| formula | symmetry | theory | net moment [μB/atom] |
|---|---|---|---|
| Zr8Pd9Sn7 | F-43m | DFT (r2SCAN) | 0.00 |
| CaMg$_7$WO$_4$(SO$_4$)$_7$ | P1 | r²SCAN0 | 0.00 |
| double perovskite Ca$_3$WO$_6$ | - | HSEsol | 0.00 |
| TiTa$_2$N$_2$ | R-3m | DFT (r2SCAN) | 0.00 |